Computed values

1. Zr4CuC2N (space group R-3m), neutral copper vacancy (V_Cu), 32 atoms/cell: PBEsol DOS within ~0.4 eV of EF 0.548 states/eV per atom
2. Ca2Zn7Ga (space group P-4m2), neutral gallium self-interstitial (Ga_i), 30 atoms/cell: r2SCAN+D3(BJ)-ATM DOS within ~0.4 eV of EF 0.371 states/eV per atom
3. FeN2 (space group Pnnm): r2SCAN DOS within ~0.4 eV of EF 0.751 states/eV per atom
4. W2MoVSe8 (space group Pmm2), neutral selenium vacancy (Vac_Se) (site 4 of 4), 24 atoms/cell: r2SCAN (remark: doubtful: the cells may be in different spin or electronic states, so their differences needn't come from the stated change) DOS within ~0.4 eV of EF 0.221 states/eV per atom